According to DFT (LDA), Na3HgF6 in R3, no. 146 (remark: doubtful: the average over energy may be far from the value at the Fermi level itself, and can even change the other way) has a mean density of states in a window of roughly ±0.2 eV centred on E_F of 1.011 states/eV per atom.
According to DFT (r2SCAN), AuSn in Pm-3m, no. 221 has a mean density of states in a window of roughly ±0.2 eV centred on E_F of 0.412 states/eV per atom, an average Fermi velocity of 12.87 10⁵ m/s, a free-carrier plasma energy averaged over all directions of 9.335 eV, a direction-averaged ρλ of 7.689 10⁻¹⁶ Ω m² and an energy relative to the P63/mmc phase of 213.9 meV per atom.
According to hybrid DFT (HSE06), FeNi3 in I4/mmm, no. 139 (with the lattice vectors of FePd3) has a mean density of states in a window of roughly ±0.2 eV centred on E_F of 0.364 states/eV per atom, a spin polarization ratio near the Fermi energy of -32.22 % and a largest on-site spin moment of 3.594 μB. Measurements on unstrained FeNi3 (Pm-3m) find an ordered moment of 3 μB (for Fe, ordered alloy, approximate value, neutron scattering).
According to optB88-vdW, Hf2ZnCd in P4/mmm (on the lattice of Hf2ZnIn) has a mean density of states in a window of roughly ±0.2 eV centred on E_F of 0.969 states/eV per atom and an average Fermi velocity of 3.827 10⁵ m/s.
According to DFT (PBEsol), ScZrIn in P6_3/mmc, no. 194 has a mean density of states in a window of roughly ±0.2 eV centred on E_F of 1.391 states/eV per atom, an isotropic shear modulus μ (Hill approximation) of 45.32 GPa, an E_Hill of 116.3 GPa, a second-order elastic constant C11 of 149.8 GPa, a second-order elastic constant C12 of 78.28 GPa and a second-order elastic constant C13 of 47.57 GPa.
According to OFR2, AuInSb in P4/nmm, no. 129 has a mean density of states in a window of roughly ±0.2 eV centred on E_F of 0.337 states/eV per atom.
At the MS2 level, AuMgCuZn in F-43m, no. 216 (with the lattice vectors of AuAgCuZn) shows a mean density of states in a window of roughly ±0.2 eV centred on E_F of 0.256 states/eV per atom and an average Fermi velocity of 12.78 10⁵ m/s.
According to DFT (PBEsol), HfPtPd2 in I4/mmm, no. 139 has a mean density of states in a window of roughly ±0.2 eV centred on E_F of 0.406 states/eV per atom, an average Fermi velocity of 4.405 10⁵ m/s, an isotropic shear modulus μ (Hill approximation) of 89.85 GPa, an E_Hill of 236.6 GPa, a second-order elastic constant C11 of 292.8 GPa and a second-order elastic constant C12 of 182.6 GPa.